When InAlP₂ (P-4m2) with a substitutional Cd concentration of 3.4×10²⁰/cm³ (3.12% of Al lattice sites) (neutral dopants arranged periodically in an ordered alloy, fixed undoped r2SCAN cell, without spin-orbit interaction) is calculated with r2SCAN meta-GGA (remark: the same calculation in HSE06 missed its lab check), the calculated change in the band gap on doping (between the host-like band edges) is -0.032 eV.